crystal & space group & case & theory & remark & result \\
\hline
Ru-on-Ru(0001) thermal ALD (Ru(cymene)(tmm) → H₂O) & - & doses: 10 Pa for 2 s then 100 Pa for 10 s, with 5 s purges, cymene: p-cymene, tmm: trimethylenemethane & a mean-field microkinetic model on r²SCAN+rVV10//rev-vdW-DF2 (worse than guessing on published processes) & this model missed its lab check; the model has no sink for the precursor's carbon, so any that stays limits growth; self-limited growth, with solid C favoured & net per-cycle Ru growth at 300 °C 0.23 atoms/nm² \\
a-InGaZnO₄ cooled at a rate of 3 × 10¹² K/s & - & pristine, quenched model 7 & r²SCAN ΔSCF & such values missed their lab check; a learned potential made the glass & change in the mean O 1s − In 3d binding energy difference relative to crystalline In₂O₃ 0.12 eV; change in the site-averaged binding-energy spacing ΔEB(O 1s − Ga 2p) on going from crystalline β-Ga₂O₃ to the sample -0.17 eV; change in the mean O 1s − Zn 2p binding energy difference relative to crystalline ZnO -0.23 eV \\
CH₃NCH(ads) → CH₂NCH(ads) + H(ads) on the Ir(111) surface & - & - & rev-vdW-DF2 & this method missed its lab check & activation energy from the adsorbed reactant 0.83 eV \\
reaction Mo(N(CH3)2)3* → Mo(N(CH3)2)2* + N(CH3)2* on Mo(110) & - & - & rev-vdW-DF2 & this method puts whole depositions too far uphill & reaction energy for separately adsorbed reactants and products -0.82 eV \\
gas-phase ion-pair formation e⁻ + GeMe2Br2 → GeMeBr2⁻ + CH3⁺ + e⁻ & - & - & r²SCAN-D4//ωB97X-D3(BJ) & not checked against measurements & minimum energy thermochemically required for the reaction at 0 K 10.30 eV \\
gaseous Cu(acac)2⁻ & - & anion of: bis(acetylacetonato)copper & ωB97M-V//ωB97X-D3(BJ) & - & ground-state multiplicity 1 \\
Si-I & - & interstitial C adjacent to interstitial F, charge 0, spin 1/2, about Cs symmetry, nucleus: C with 3 Si at 1.79 to 1.87 Å, part of the defect and with the most spin & r²SCAN on HSE06 geometries & sensitive to the k-mesh & spin-up minus spin-down electron count in the atom's Voronoi cell 0.567 electrons \\
*NH₃ + *Cl → *NH₂ + *HCl over Mo/N-terminated β-phase Mo₂N(001) & - & - & harmonic transition-state theory on rev-vdW-DF2 & this method missed its lab check on barriers & 300 °C reverse rate constant per site at unit coverages, log10(k/s⁻¹) 11.9 \\
reaction Ta(N(CH3)2)* → Ta(CH3NCH2)* + H* on Al-terminated Al3Ta(110) & - & - & harmonic transition-state theory on RPBE//rev-vdW-DF2 & the barrier may be too low, as DFT didn't follow the whole path & decadic logarithm of the forward rate coefficient in s⁻¹ at 200 °C 3.5; decadic logarithm of the forward rate coefficient in s⁻¹ at 300 °C 4.9; decadic logarithm of the forward rate coefficient in s⁻¹ at 400 °C 5.9; 300 °C reverse rate constant per site at unit coverages, log10(k/s⁻¹) 11.4 \\
Al(N(CH3)2)(iPr-amd) adsorbed on Al/Ni-terminated NiAl(110) & - & iPr-amd: N,N'-diisopropylacetamidinate & rev-vdW-DF2 & - & d_min(Al–Ni), adsorbate Al to surface Ni 2.37 angstrom; shortest bond from adsorbate Al to surface Al 2.86 angstrom; d_min(N–Al), adsorbate N to surface Al 2.05 angstrom; internal Al-C bond length of the adsorbate 2.37 angstrom; max. C-C bond length (adsorbate) 1.53 angstrom; length of the longest Al-N bond within the adsorbed species 1.96 angstrom \\
In₂O₃ with an amorphous structure & - & O atom (neighbours In at 2.04 Å (which has 4 O), In at 2.08 Å (6 O), In at 2.15 Å (5 O); 2.31 Å from the defect) at an O vacancy (charge 0; the missing O was bonded to 4 In; nearest metals In at 1.8 Å, In at 2.0 Å, In at 2.6 Å, In at 3.0 Å and In at 3.7 Å) & HSE06 on r²SCAN geometries & such values missed their lab check; a learned potential made the glass; it may ionize in a larger cell & nuclear quadrupole coupling constant C_Q of ¹⁷O 3.92 MHz; quadrupolar asymmetry parameter ηQ 0.53 \\
amorphous SiN:H containing 20 at.% hydrogen (modeled as Si₄₄N₆₂H₂₆) & - & one CO molecule, at the bottleneck in one periodic cell, closest contact 1.99 Å between C of the gas and H of the glass, opening centred 1.47 Å from the nearest atom of the undisturbed structure & rev-vdW-DF2 on r²SCAN+rVV10 geometries & not checked against measurements; the glass is a bond-switching model; for the intact gas, which may also react with the glass; what the saddle joins is unconfirmed & permeation energy barrier ΔE_perm (top of the easiest pathway through the glass, with the free gas as zero) 3.16 eV; Ea for diffusion (highest transition state on the easiest route through the glass vs. the most stable site) 2.85 eV \\
F-43m phase of SiGe with Bi-for-Ge substitution at 6.25% of the Ge positions (doping level 1.5×10²¹ cm⁻³) & - & ordered alloy, neutral dopants in a periodic supercell, undoped r2SCAN lattice parameters, without SOC & LAK on r²SCAN geometries & not checked against measurements & Fermi level position above the conduction band edge of the undoped host in the rigid-band approximation (RBA) at the same electron count 0.348 eV; density of states at EF with the host bands unperturbed and EF shifted to give the same electron concentration 7e+21 per eV per cm³ \\
4H-SiC & P6₃mc & F incorporated on the C sublattice, 4H structure, off-center F_C(h) with charge +1 at 1 × 10²⁰ cm⁻³, phonon scattering by carriers excluded, direction-averaged & PBEsol (partly with r²SCAN force constants) + T-matrix and Boltzmann transport & the same calculation in r2SCAN missed its lab check on dopants that give free carriers; from a small supercell, whose images affect the defect strongly; rough, as an atom is too loosely held to be harmonic & phonon thermal conductivity at 300 K with the defect's mass mismatch but unchanged force constants 412 W m⁻¹ K⁻¹ \\
gas-phase reaction Ru(dmpd)2 → Ru(CH3C(CH2)CHC(CH2)CH2) + CH3C(CH2)CH2C(CH2)CH3 & - & dmpd: 2,4-dimethylpentadienyl & PBE0-D3(BJ) & not checked against measurements & ΔH_rxn at 298 K 406.2 kJ mol⁻¹; reaction entropy ΔS at T = 298 K and p = 1 bar 238 J/(mol K) \\
antipolar orthorhombic (Pbca) HfO2 with Al on 3.12% of the cation sites, Sc on 3.12% of the cation sites and compensating vacancies on 1.56% of the O sites & - & stress-free, one quasi-random Hf30AlScO63 cell & DFT (PBEsol) & not checked against measurements & pseudocubic short-axis length 4.988 angstrom; middle pseudocubic lattice parameter 5.030 angstrom; longest pseudocubic axis 5.205 angstrom \\